{"formula": "InAl₁₁Sb₁₂", "sg": "Pmn2₁", "xc": "r2SCAN+rVV10", "formation energy [eV per atom]": -0.23}
{"formula": "RbKNaTlF6", "sg": "P21", "xc": "r2SCAN meta-GGA", "bulk modulus [GPa]": 33}
{"formula": "Na₃MnCr₃S₈", "sg": "R3̄m", "xc": "r2SCAN meta-GGA", "remark": "the magnetic order is undecided", "magnetic moment [μB per atom]": 0.80}
{"formula": "KMgHfF₇", "sg": "Cmcm", "xc": "r2SCAN+rVV10", "formation energy [eV per atom]": -3.88}
{"formula": "HfV₂O₇", "sg": "P6₃/mmc", "xc": "r2SCAN meta-GGA", "formation energy [eV per atom]": -2.91}
{"formula": "(001) Sr₂Fe₃CuAs₄ surface", "sg": "P4₂/mcm", "xc": "r2SCAN meta-GGA", "surface energy [J/m²]": 0.68}
{"formula": "Ba2PdO2Cl2", "sg": "I4/mmm", "xc": "r2SCAN+rVV10", "volume [Å³ per atom]": 20.4}
{"formula": "GaV(P₂O₇)₂", "sg": "P2₁", "xc": "HSE06 hybrid DFT", "calculated least direct gap [eV]": 2.49, "calculated band gap with spin-orbit coupling [eV]": 2.49}
{"formula": "(100) Sc₄P₃ surface", "sg": "I4/mmm", "xc": "r2SCAN meta-GGA", "surface energy [J/m²]": 0.81}
{"formula": "CuAu-ordered In₀.₅Al₀.₅As", "xc": "HSE06 hybrid DFT", "calculated band gap [eV]": 1.53}
{"formula": "SrLaYScO₅Cl", "sg": "P4/nmm", "xc": "HSE06 hybrid DFT", "calculated least direct gap [eV]": 5.59}
{"formula": "Ca₆ZrO₈", "sg": "Cmc2₁", "xc": "r2SCAN meta-GGA", "magnetic moment [μB per atom]": 0.00}